DFT results

formula & system & functional & remark & result \\
\hline
bare (110) face of RuAl & surface Ru atom (bonded to 6 Al and 4 Ru, and to Al of the adsorbate; level with the adsorbate-free surface's top heavy atom) beside reacted AlMeCl2 (split into CH3AlCl (on Ru) and Cl (on Al and Ru)), adsorbed at an areal density of 1.00/nm² & r2SCAN ΔSCF on r2SCAN+rVV10 geometries & its lab check passed, but had no case like this; other products may be lower & Ru 3d5/2 BE shift from the substrate signal 0.01 eV; initial-state contribution to the substrate-referenced ruthenium 3d5/2 binding-energy shift 0.03 eV; final-state relaxation term in BE(Ru 3d5/2) − BE(substrate Ru 3d5/2) -0.02 eV \\
amorphous indium-zinc oxide (5:1 In:Zn) & O atom (bonded to 4 In; to 3 In without the defect; 3.41 Å from the defect) at an O vacancy holding two H (charge +2; as one H on metal and a hydroxyl; the missing O was bonded to 3 In; nearest metals In at 2.1 Å, In at 2.1 Å, In at 2.3 Å, In at 3.4 Å and In at 3.6 Å) & LAK on r2SCAN geometries & such values missed their lab check; a learned potential made the glass; includes a lasting rearrangement of the glass & oxygen-17 quadrupolar coupling C_Q 4.22 MHz \\
clean TiN(100) vs. amorphous Si3N4 (4.3 NH2/nm², 4.3 NH/nm²) & initial uptake of bis(ethylcyclopentadienyl)ruthenium after the inhibitor butyltrihydroxysilane (100 Pa; a full layer wherever it stays), P_prec = 10 Pa & transition-state theory on optB88-vdW//r2SCAN+rVV10 (no better than guessing on published processes) & r2SCAN+rVV10 missed its lab check on sticking probabilities; first steps on ideal surfaces, not a film's selectivity; one patch of a glass that a learned potential made; the slab has a lower form; this approach missed its lab check on selectivity; uptake on Si3N4 may be too high; uptake on TiN(100) may be too low & log₁₀(r(TiN(100))/r(Si3N4)), T = 150 °C -74.9; log₁₀(r(TiN(100))/r(Si3N4)), T = 250 °C -60.5; log₁₀(r(TiN(100))/r(Si3N4)), T = 350 °C -50.7 \\
Sc-substituted wurtzite AlN (41.7% cation-site substitution) & (0001) film, -2% biaxial strain, Al28Sc20N48 SQS cell, homogeneous polarization switching via the h-BN-like structure & HSE06 on r2SCAN+rVV10 geometries & not checked against measurements & ferroelectric switching energy barrier 309.5 meV per formula unit \\
α-cristobalite SiO2(101) with 4.9 single silanols per nm² & gain peak (mostly the antisymmetric C-H stretch of CH3 bonded to Ga) in the infrared difference spectrum (after less before, reacting groups only, field normal to the surface, 20 cm-1 line width) of the step O-H* + GaMe3 → O-GaMe2* + CH4, 1.6 nm² cell & r2SCAN+rVV10 & not checked against measurements; the product may have lower forms & IR intensity gain per cell, expressed as a single line of equal peak height 8.2 km/mol \\
O-O dimer formed by self-trapped holes (peroxide, defect charge +2) in a-In2O3 & within a few Å of a VBM O site, initial bonds: O–In 2.06 Å, O–In 2.15 Å, O–In 2.17 Å & DFT-HSE06 & a learned potential made the glass; not checked against measurements, and a related check on crystals missed; one site in one model & transition level ε(0/+2) measured down from the CBM 0.91 eV; transition level ε(0/+2) measured from the VBM 1.02 eV \\
fifth intermediate in the aqueous oxidation of the Ge-Ge bond of GeF3-GeH3 (a cluster model of germanium) by HO2⁻ & 3 further explicit waters, etchant at 1 mol/L, multistep oxidation; at this point: adduct & B3LYP-D4/C-PCM & - & interatomic distance r(Ge-Ge) for the bond to the departing group 2.454 Å; interatomic distance between Ge and O in the new bond 2.121 Å; angle θ between the newly formed bond and the bond to the leaving group (LG) 91 deg \\
polar orthorhombic (Pca21) ZrO2 with Al on 6.25% of the cation sites and compensating vacancies on 1.56% of the O sites, with the dopants filling adjacent cation planes in turn, normal to the polar phase's b axis & Zr30Al2O63 periodic cell, no epitaxial constraint, relaxed lattice & r2SCAN+rVV10 & - & effective coordination number around Al 5.2; mean bond length around Al 1.909 Å; effective coordination number around Zr 6.5; mean bond length around Zr 2.135 Å; effective coordination number around O 3.2; mean bond length around O 2.118 Å \\
amorphous mixed oxide of indium, gallium and zinc in the atomic proportions 1:2:1 & O atom (bonded to 1 In, 1 Ga and 1 Zn; 3.32 Å from the defect) at interstitial H (charge -1; as H on metal; nearest metals In at 1.8 Å, In at 2.6 Å, In at 3.2 Å, In at 3.4 Å and Ga at 3.4 Å) & HSE06 on r2SCAN geometries & such values missed their lab check; a learned potential made the glass; usually not the lowest form at this charge & oxygen-17 quadrupolar coupling C_Q 4.94 MHz \\
perovskite (BaTiO3)_8 cell with 1 Ba missing and Nb occupying 2 of the Ti positions & most favorable arrangement found, cell and ions relaxed, space group Cm (No. 8), referred to pseudo-cubic axes a ≤ b ≤ c & r2SCAN+rVV10 & not checked against measurements; includes local shifts around the defects & average a-axis polar displacement of titanium atoms 0.077 Å; mean polar off-centring of titanium along the b axis 0.077 Å; c component of the average Ti polar displacement 0.110 Å \\
adsorbed SiOH on Ru(10-11) & - & rev-vdW-DF2 & - & q_Bader(ads) 0.39 e; work-function difference between the surface with and without the adsorbate, one adsorbate per 0.93 nm² -0.13 eV; maximum harmonic vibrational wavenumber of the adsorbate 3705 cm-1 \\
O2-for-Se substitution in a free-standing octahedral (1T) HfSe2 monolayer & - & dielectric-dependent range-separated hybrid r2SCAN & the same atoms are lower as another defect; no stable state was found at the charge between them; an unsure charge correction; a charge is only barely stable; such values missed their lab check & transition level ε(0/+2) measured from the VBM 0.04 eV; transition level ε(0/+2) measured down from the CBM 2.02 eV; Fermi-level position of the +2/0 charge-state transition, with the vacuum level as zero -6.45 eV \\
isolated Y⁰–Ag⁰ atom pair & most stable electronic state found, E = 0 for the dissociated atoms & scalar-relativistic PBE0 & not checked against measurements & interaction energy ΔE_int at 2.2 Å 0.062 eV; interaction energy ΔE_int at 2.4 Å -0.939 eV \\
gaseous NbBr3 & p = 10 Pa, p(N2) = 100 Pa & unimolecular rate theory on r2SCAN-D4//PBE0-D3(BJ) & the same calculation in ωB97M-V missed its lab check on main-group rates & upper bound on the total one-step unimolecular decomposition rate constant, as log10(k/s⁻¹), at 100 °C -36.3; upper bound on the total one-step unimolecular decomposition rate constant, as log10(k/s⁻¹), at 200 °C -26.0; upper bound on the total one-step unimolecular decomposition rate constant, as log10(k/s⁻¹), at 300 °C -19.3; upper bound on the total one-step unimolecular decomposition rate constant, as log10(k/s⁻¹), at 400 °C -14.7 \\
[1-210]-tilt symmetric grain boundary on (10-12) in hcp-Hf & - & PBEsol + Landauer transport & the same calculation in r2SCAN missed its lab check & resistance-area product 1.07 fΩ m²; mean reflection coefficient for electrons 37.8 %; Landauer G/A 0.3515 ×10¹⁵ S/m² \\
bare Mo(110) & reaction Mo(NMe2)4 → C8H23MoN4* + H* (by C-H scission; Mo(NMe2)4 = tetrakis(dimethylamido)molybdenum) at a full inhibitor layer of acetylacetone (enol) (bound by Hacac → C5H7O2* + ½ H2; 3.3 per nm²), 1.54 nm² cell, gas at 10 Pa & transition-state theory on optB88-vdW//r2SCAN+rVV10 & not checked against measurements; a product has no bond to the surface, and might desorb; an unconfirmed saddle; assumes that the H is carried off; with estimated vibrations & log10 of the net rate per site in s⁻¹ at 150 °C, ignoring competing reactions -20.7; log10 of the net rate per site in s⁻¹ at 250 °C, ignoring competing reactions -17.8; log10 of the net rate per site in s⁻¹ at 350 °C, ignoring competing reactions -15.8 \\